First-principles data

According to r2SCAN+rVV10//rev-vdW-DF2, the reaction CH3N(C)CH2CN(CH)CH3* → CH3N(C)CH2CNCH3* + CH* on Ni(111) (remark: not checked against measurements) has a reaction energy (each species adsorbed separately) of -0.81 eV. According to optB88-vdW//r2SCAN+rVV10, the reaction C4H10O3P* + H2O → BuPO3H2 + OH* at a full inhibitor layer of butylphosphonic acid (bound by BuPO3H2 → PC4H10O3* + ½ H2; 5.7 per nm²) on bare Ru(0001) (1.57 nm² cell) (remark: r2SCAN+rVV10 missed its lab check on layers' densities and losses; other bonds change too) has a reaction energy (from the separated reactants to the adsorbed products) of 0.86 eV, a reaction energy (from the separated reactants to the separated products) of 1.43 eV and a desorption energy of the gaseous product of 0.57 eV. According to r2SCAN+rVV10//rev-vdW-DF2, the surface reaction CpAl(N(CH3)2)2(ads) → CpAl(N(CH3)2)(ads) + N(CH3)2(ads) on Al/Ni-terminated NiAl(110) (remark: this method puts whole depositions too far uphill) has a reaction energy (each species adsorbed separately) of 0.19 eV. At the optB88-vdW//r2SCAN+rVV10 level, the reaction [C4H9S]* + MoCl5 → Cl* + [C4H9S]MoCl4 at a full inhibitor layer of butanethiol (bound by BuSH → C4H9S* + H*; 5.1 per nm²), less one molecule per cell, on bare C54-phase TiSi2(001) (surface cell area 1.57 nm²) (remark: not checked against measurements; the slab has a lower form) shows a reaction energy (from the separated reactants to the separated products) of 0.44 eV. According to RPBE//rev-vdW-DF2, MoCl5* + Si* -> MoCl4* + SiCl* on Mo (111) (remark: this method puts whole depositions too far uphill) has a reaction energy (each species adsorbed separately) of 0.35 eV. At the rev-vdW-DF2 on r2SCAN+rVV10 geometries level, the reaction Hf-O + HCl → Hf-Cl + H-O of one molecule with one Hf-O bond in amorphous HfO2 (mean over 3 typical bonds) (remark: the same calculation in r2SCAN+rVV10 missed its lab check on reaction energies; a learned potential made the glass; the search is unsure in glasses with a metal; many such bonds gave no path; at some sites the attacked bond doesn't fully break; at some sites it includes a lasting rearrangement of the glass) shows a reaction energy (from the free gas and the empty glass, negative if favourable) of 1.83 eV. According to r2SCAN on r2SCAN+rVV10 geometries, the reaction Si-O + H2O → Si-OH + H-O of one molecule with one Si-O bond in non-crystalline CaMgSi2O6 (for cleavage of one typical Si–O bond of length 1.59 Å, Si center bound to 4 O, departing O bound to 1 Si and 2 Ca, angles at O of 129° and 130° to the bond) (remark: the same calculation in r2SCAN+rVV10 missed its lab check on reaction energies; a learned potential made the glass; other bonds change too; the search is unsure in glasses with a metal; the attacked bond doesn't fully break) has a reaction energy (from the free gas and the empty glass, negative if favourable) of 0.56 eV. According to optB88-vdW//r2SCAN+rVV10, the reaction Ru(EtCp)2 → Ru(EtCp)* + EtCp* (Ru(EtCp)2 = bis(ethylcyclopentadienyl)ruthenium) on bare (111) face of copper (surface cell area 0.88 nm²) (remark: not checked against measurements) has a reaction energy (from the separated reactants to the adsorbed products) of -0.44 eV. At the r2SCAN+rVV10//rev-vdW-DF2 level, COH(a) → CO(a) + H(a) on TiN(100)-N/Ti (remark: not checked against measurements) shows a reaction energy (each species adsorbed separately) of -0.86 eV. At the optB88-vdW//rev-vdW-DF2 level, the reaction RuH(PF3)3* → Ru(PF3)3* + H* on Ru/Si-terminated CsCl-type RuSi(110) (remark: this method puts whole depositions too far uphill) shows a reaction energy (each species adsorbed separately) of 0.12 eV. At the RPBE//rev-vdW-DF2 level, CH3CH2CHC(ads) → CH3CHCHC(ads) + H(ads) on the Ir(111) surface (remark: not checked against measurements) shows a reaction energy (each species adsorbed separately) of 0.26 eV. At the rev-vdW-DF2 level, the reaction SiCl3CH3* → SiCl2CH3* + Cl* on Si-terminated ZrSi2(021) (axes c < a < b) (remark: not checked against measurements) shows a reaction energy (each species adsorbed separately) of -1.54 eV. According to rev-vdW-DF2, *PH3 → *PH2 + *H on CoSi2(111) (Si-terminated) (remark: not checked against measurements) has a reaction energy (each species adsorbed separately) of -0.15 eV. At the optB88-vdW//rev-vdW-DF2 level, the reaction C2H2* → CHC* + H* on Si-terminated NbSi2(10-12) (remark: not checked against measurements) shows a reaction energy (each species adsorbed separately) of -0.15 eV. At the rev-vdW-DF2//r2SCAN+rVV10 level, the reaction [C4H9S]* + Ru(EtCp)2 → EtCp* + [C4H9S]Ru(EtCp) (Ru(EtCp)2 = bis(ethylcyclopentadienyl)ruthenium) at a full inhibitor layer of butanethiol (bound by BuSH + OH* → C4H9S* + H2O; 2.7 per nm²), less one molecule per cell, on non-crystalline TiO2 with 4.1 surface OH groups per square nanometer (surface cell area 1.46 nm²) (remark: not checked against measurements; one patch of a glass that a learned potential made) shows a reaction energy (from the separated reactants to the separated products) of 1.45 eV. At the optB88-vdW//rev-vdW-DF2 level, the reaction Rh(C2H4)2(acac)* → Rh(CH3C(O)CHC(CH2)O)(C2H4)2* + H* on Rh(111) precovered with 23.5 B per nm² (1.57 nm² cell, acac: acetylacetonate) (remark: this method puts whole depositions too far uphill; an adsorbed state may be short-lived; the surface itself rearranges; the layer rearranges into a lower form than its reference; the layer has a lower arrangement that the search missed; the search may have missed a lower arrangement of the layer) shows a reaction energy (each species adsorbed separately) of -2.04 eV.